Simulation summary

Task: estimate the r²SCAN+rVV10 result for MgAl2SiN4 [I-42m, tetragonal].
Answer: K0 204 GPa

Task: estimate the r²SCAN with spin-orbit coupling, by independent particles and with the shift to HSE06's gap result for TeSe2 [C2, monoclinic] (gap: HSE06, wavelength: 589, thickness: 500).
Answer: polarization anisotropy of the absorption onset with spin-orbit coupling 0.30 eV, α_SOC(589 nm) 79.79 per μm, upper limit of solar power conversion efficiency (PCE) for a 500 nm film with SOC included 21.0 % and ε∞ (IPA+SOC) 24.93

Task: estimate the r²SCAN, with independent particles result for hafnium gallium nitride (Hf4GaN2) [P63/mmc, hexagonal].
Answer: extinction coefficient k of the film at 365 nm 2.59 and n_film(365 nm) 2.18

Task: estimate the r²SCAN result for the (101) surface of ZnIn2SnSb4 [I-42m].
Answer: surface energy 0.60 J/m²

Q: What does r²SCAN give for lithium zinc niobium oxide (Li2ZnNb4O12) [P1, triclinic]?
A: The static dielectric constant ε0 is 38.5.

Task: estimate the the Bethe-Salpeter equation for an X-ray absorption spectrum (on r²SCAN's bands) result for Be2SeS [P-4m2, tetragonal].
Answer: σ_abs at the first Be K-edge XAS peak (BSE) 12.5 Mb

Q: What does HSE give for barium yttrium copper telluride (BaYCuTe3) [Cmcm, orthorhombic]?
A: The HSE06 hole complexity factor is 0.9, the smallest eigenvalue of the HSE06 hole effective mass tensor is 0.27 m_e, the largest eigenvalue of the HSE06 hole effective mass tensor is 0.76 m_e, the smallest HSE06-calculated vertical energy distance from the hole band to the next band near the VB edge is 0.09 eV, the assured hole Fermi surface complexity factor (HSE06) is 0.9 and the assured m*_DOS,h (HSE06) is 0.37 m_e.

Q: What does r²SCAN give for the Ho-Pd-Ga compound Ho3Pd2Ga9 [Immm, orthorhombic]?
A: The crystallographic density Dx is 8.92 g/cm³, the E_compound − E_competing phases is -5 meV/atom and the density of states at the Fermi energy is 0.18 per eV per atom.